Computed values

Calculations on CuRh (R-3m) with r2SCAN+SOC yield an orbital moment per Rh atom (M ∥ c) of 0.019 Bohr magnetons and an orbital moment μL of Rh for spins parallel to the a axis of 0.051 Bohr magnetons.